Simulation summary

[transition-state theory on r2SCAN+rVV10 (no better than guessing on published processes)] bare W(110) vs. amorphous Si₃N₄, NH₂ and NH densities 4.3 and 4.3 nm⁻², initial uptake of HfCl4 after the inhibitor benzenethiol (100 Pa; a layer with a one-molecule gap in each cell wherever it stays), precursor at 10 Pa (remark: this method missed its lab check on sticking probabilities; first steps on ideal surfaces, not a film's selectivity; one patch of a glass that a learned potential made; the slab has a lower form; this approach missed its lab check on selectivity; uptake on Si3N4 may be too high; uptake on W(110) may be too high): log10 of the ratio of the uptake rate on W(110) to that on Si₃N₄ at 150 °C = 0.0, log10 of the ratio of the uptake rate on W(110) to that on Si₃N₄ at 250 °C = 0.0, log10 of the ratio of the uptake rate on W(110) to that on Si₃N₄ at 350 °C = 0.0